First-principles data

With optB88-vdW, we obtain for Hf2PtS6 in P-3m1 a heat of formation of -1.4 eV atom⁻¹.

With HSE06, we obtain for HfPtGa2 in Cmcm a heat of formation of -0.8 eV atom⁻¹.

Calculations on Cs2SCl4Br2 in I4/mmm with r²SCAN yield a heat of formation of -1.2 eV atom⁻¹.

Calculations on SrZnGa₂Sn in Imm2 with HSE06 (remark: doubtful: it includes the strain energy of another functional's geometry) yield a heat of formation of -0.4 eV atom⁻¹.